| crystal | space group | case | method | remark | PL peak position for radiative electron capture by the +1 charge state [eV] |
|---|---|---|---|---|---|
| GaAlSb2 | P-4m2 | Ta on Al's site, an ordered alloy | r2SCAN+rVV10 with HSE06 band edges | such peaks were too low in GaN | 0.74 |